Compound & Space group & Case & Method & Remark & Result \\
\hline
the gas-phase reaction YCp2(OMe) → YCp2 + OMe & - & - & a collision-limit estimate on CCSD(T)//PBE0-D3(BJ) & not checked against measurements; the program warned about an electronic state & log10(k∞,max/s⁻¹) at 200 °C -35.4; log10(k∞,max/s⁻¹) at 300 °C -26.1; log10(k∞,max/s⁻¹) at 400 °C -19.5 \\
alpha-quartz SiO2 & P3221 & S migration by the interstitial mechanism, path: the lowest for long-range travel along one line, charge 0 & r²SCAN & a rival form or path lies close; not checked against measurements & lowest principal component of the activation elastic dipole tensor, transition state minus the orientation average of the ground state (positive if the crystal expands) -4.7 eV; intermediate principal value of the saddle-point elastic dipole tensor relative to the orientation-averaged ground state (positive = expansive) -2.6 eV; largest eigenvalue of ΔP_ij = P_ij(saddle) − ⟨P_ij(ground state)⟩ averaged over orientations (positive for lattice expansion) 1.9 eV \\
silicon & - & (Sb_{Si} + V_{Si}) complex, charge -2, spin 1/2, about D3d symmetry, nucleus: Si with 4 Si at 2.35 to 2.36 Å, 3.92 Å from the atom with the most spin, mean of 12 alike & HSE06 & probably depends on the cell's size; sensitive to the k-mesh; rough, as it's sensitive to the k-mesh; the isotropic part lacks core polarization & isotropic HFCC of ²⁹Si -6.82 MHz; ²⁹Si dipolar hyperfine coupling T (A∥ = a_iso + 2T) -0.42 MHz \\
gaseous TaCl4(NC4H8) & - & name: tetrachloro(pyrrolidino)tantalum & binary-encounter-Bethe (BEB) theory on Hartree-Fock orbitals with an ωB97M-V threshold & not checked against measurements; Hartree-Fock's electronic state may differ from DFT's & σ_max (total electron-impact ionization) 26.8 Å²; electron energy at the peak of the ionisation cross section 75 eV \\
isolated neutral P–Os diatomic system & - & lowest electronic state located, positive if the negative end points away from Os & scalar-relativistic r2SCAN & - & μ(R = 2 Å) 0.69 D \\
cubic diamond (carbon) & - & (B_{C} + H_{i}) complex, lowest-energy configuration for each charge state & DD-r2SCAN & the pair may not be bound & V_rel (q = -1, E_F = VBM) 6.7 Å3; relaxation volume in charge state -1 with the Fermi level at the conduction band minimum 5.8 Å3; lowest (most negative or least positive) strain derivative of the formation energy among defect orientations, (001) biaxial tension, charge state -1, Fermi level at the valence band maximum -361 meV/%; maximum dE_f/dε over defect orientations for biaxial tensile strain in the (001) plane, q = -1, E_F at the VBM -323 meV/%; dE_f/dε for uniaxial stress ∥ [110] (ε > 0 in tension, q = -1, E_F = E_VBM, min. over orientations) -289 meV/%; max. dE_f/dε over orientations (uniaxial stress ∥ [110], tensile ε > 0, q = -1, E_F = E_VBM) -65 meV/% \\
asymmetric 10.9° tilt grain boundary about [0001], (1 -2 1 0)/(1 -3 2 0) in hcp Ru & - & - & LAK + Landauer transport & the same calculation in r2SCAN missed its lab check; a lower structure may exist; a form of nearly equal energy has another resistance & areal resistance 0.352 fΩ m²; 1 − T̄ for electrons incident from the (1 -2 1 0) grain (T̄ = mean transmission probability) 33.3 %; 1 − T̄ for electrons incident from the (1 -3 2 0) grain (T̄ = mean transmission probability) 34.8 %; Landauer conductance per unit cross-sectional area 0.9674 ×10¹⁵ S/m² \\
cuprite (cuprous oxide) & - & (Cl_{O} + V_{O}) complex, charge +1, atom: Cu with 1 Cl at 2.28 Å and 3 Cu at 2.38 to 2.39 Å, 1.2 Å from the defect & HSE06 ΔSCF on r2SCAN geometries & such values missed their lab check, which had only other elements & Cu 2p binding energy shift with respect to the pristine bulk 0.97 eV \\
Zr(NEtMe)4 adsorbed on hydroxylated monoclinic ZrO2(-111), with 4.5 bridging OH per nm² & - & undissociated, 0.75 molecules/nm² & rev-vdW-DF2//r2SCAN+rVV10 & not checked against measurements; a bond of the surface opens & adsorption energy E_ads (negative = exothermic) -1.64 eV \\
clean W(110) & - & surface W atom (bonded to H and 10 W, and to C of the adsorbate; level with the adsorbate-free surface's top heavy atom; one of 4 alike) beside reacted HfCp2Me2 (split into C10H10Hf (on W) and 2 × CH3 (on W)), adsorbate coverage of 0.88 per nm² & r2SCAN ΔSCF on r2SCAN+rVV10 geometries & its lab check passed, but had no case like this; other products may be lower & binding energy of the W 4f7/2 photoemission line (zero at the Fermi level, calibrated using one measured line) 31.20 eV; E_B(W 4f7/2) − E_B(substrate W 4f7/2) -0.19 eV; initial-state W 4f7/2 chemical shift referenced to the substrate signal -0.08 eV; W 4f7/2 XPS shift due to final-state effects, measured from the substrate's own peak -0.11 eV \\
amorphous oxide of In and Zn in the atomic ratio 1:3 & - & Zn atom (bonded to 4 O; 2.49 Å from the defect) at an O vacancy (charge +2; the missing O was bonded to 4 Zn; nearest metals Zn at 2.4 Å, Zn at 2.5 Å, Zn at 2.5 Å, Zn at 2.6 Å and Zn at 2.8 Å) & HSE06 on r2SCAN geometries & such values missed their lab check; a learned potential made the glass & C_Q(⁶⁷Zn) 43.6 MHz \\
gaseous SiHI & - & name: iodosilylene & B2GP-PLYP-D3(BJ)//ωB97X-D3(BJ) & not checked against measurements & vertical electron affinity EA_v 1.24 eV; EA_adiab 1.45 eV; VDE of the anion 1.51 eV \\